First-principles data

Q: What does r2SCAN+rVV10 give for I substituting for Te (next to 3 Mo) in TiMoSe2Te2 in P3m1 (12.5% I)?
A: The a-axis lattice constant is 3.524 angstrom, the lattice constant c is 13.38 angstrom, the ⟨d⟩ from the doped site to its 3 NNs is 2.757 angstrom and the atomic volume change ΔΩ/Ω0 is -0.374 %.

Task: estimate the DFT-r2SCAN result for LaIn2BiSe4 in P2/m.
Answer: a-axis lattice constant 7.488 angstrom, cell length b 4.327 angstrom and lattice constant c 7.965 angstrom